Computed values

compound & case & method & remark & ionization energy [eV] \\
\hline
Si3H & sheet, two layers, parallel, H over a hollow & rev-vdW-DF2 & - & 4.8 \\
InGaSSe & sheet, two layers, parallel, S over a hollow & DFT (LDA) & doubtful & 5.5 \\
zirconium sulfide ZrS$_2$ & two-dimensional structure, bilayer, parallel stacking, S above subsurface S & PBE+D3(BJ) & - & 6.4 \\
InTe & sheet, two layers, turned 180°, Te over Te & DFT-HSE06 & - & 5.6 \\
BiSbSeTe$_2$ & two-dimensional structure, bilayer, 0° twist, Te atop Te & PBE+D3(BJ) & doubtful & 4.9 \\
nickel bromide NiBr$_2$ & two-dimensional structure, bilayer, one layer rotated by 180°, Br directly above Br & PBE+D3(BJ) & - & 5.9 \\
tin sulfide SnS$_2$ & two-dimensional structure, bilayer, one layer rotated by 180°, S directly above S & HSEsol & - & 7.4 \\
lead chloride PbCl$_2$ & two-dimensional structure, bilayer, one layer rotated by 180°, Cl directly above Cl & DFT-r2SCAN & - & 7.7 \\
molybdenum telluride MoTe$_2$ & two-dimensional structure, bilayer, 0° twist, Te atop Te & HSE06@PBE & - & 4.9 \\
indium gallium sulfide InGaS$_2$ & two-dimensional structure, bilayer, 0° twist, S atop Ga & PBE+D3 & doubtful & 5.7 \\
Ga2SeS & sheet, two layers, parallel, S over Ga & r2SCAN+D3(BJ) & doubtful & 5.8 \\
platinum sulfide PtS$_2$ & two-dimensional structure, bilayer, 0° twist, S atop S & PBE+D3(BJ) & - & 6.0 \\
InSbSeTe$_2$ & two-dimensional structure & HSE06@PBE & doubtful & 5.7 \\
platinum selenide PtSe$_2$ & two-dimensional structure, bilayer, one layer rotated by 180°, Se directly above Se & PBE+rVV10L & - & 5.4 \\
BiSbSTe$_2$ & two-dimensional structure, bilayer, 0° twist, Te atop Te & r2SCAN+rVV10 & doubtful & 6.2 \\
molybdenum selenide MoSe$_2$ & two-dimensional structure, bilayer, one layer rotated by 180°, Se directly above Mo & r2SCAN+rVV10 & - & 5.3 \\
cadmium iodide CdI$_2$ & two-dimensional structure, 180°-twisted bilayer with I directly above non-interfacial I & DFT (LDA) & - & 6.3 \\
WO2 & sheet, two layers, turned 180°, O over O & PBE0@PBE & - & 7.0 \\
AsSbSe$_2$Te & two-dimensional structure, bilayer, one layer rotated by 180°, Se directly above Te & PBE+D3(BJ) & doubtful & 5.2 \\
PbSe & sheet, two layers, parallel, Pb over a hollow & DFT-HSE06 & doubtful & 6.3 \\
ScBiSe$_2$Te & two-dimensional structure, bilayer, one layer rotated by 180°, Te directly above Bi & PBE+D3(BJ) & doubtful & 3.9 \\
GeSe & two-dimensional structure, bilayer, 180° twist, Ge above a hollow site & DFT-r2SCAN & doubtful & 5.7 \\
WSTe & two-dimensional structure, bilayer, one layer rotated by 180°, S directly above W & PBE+D3(BJ) & doubtful & 3.1 \\
gallium selenide GaSe & two-dimensional structure, bilayer, 0° twist, Se atop Se & DFT (LDA) & - & 5.6 \\